Calculated properties

HSE06 run on rhombohedral Hf₃N₂ (R3̄m, #166), same cell size and shape as Ti₃N₂ finished: calculated electronic band gap = 0.00 eV
LDA run on In2Ga2PSb3 (Cm) finished: calculated electronic band gap = 0.00 eV
ωB97X run on tetragonal Th₄N₄BrF₃ (I4mm, #107) finished: calculated electronic band gap = 8.38 eV
HSE06 run on tetragonal Bi₂O₂Te (I4/mmm, #139) finished: calculated electronic band gap = 0.28 eV
HSE06 run on rhombohedral CaZn₃SeTe₃ (R3m, #160) finished: calculated electronic band gap = 2.23 eV
LDA run on InGaAl3N5 (R3m), -1.5% biaxial strain in the (0001) plane finished: calculated electronic band gap = 1.40 eV
DD-RSH-CAM run on trigonal Cs₆Te₂SeS (P3, #143), same cell size and shape as Fr₆Te₂SeS finished: calculated electronic band gap = 3.71 eV
vdW-DF-cx run on tetragonal Ni₅PtCo₂ (I4/mmm, #139) finished: calculated electronic band gap = 0.00 eV
r2SCAN+D3(BJ) run on trigonal Hf₂TiS₆ (P3̄m1, #164), +2% (0001) biaxial strain, out-of-plane dimension fixed finished: calculated electronic band gap = 0.61 eV
HSE06 run on trigonal Ti₆In₂N (P3̄m1, #164) finished: calculated electronic band gap = 0.00 eV
LDA run on hexagonal SrHgSi (P6₃/mmc, #194) finished: calculated electronic band gap = 0.00 eV
HSE06 run on trigonal Sr₂CaO₃ (P3̄m1, #164) finished: calculated electronic band gap = 4.87 eV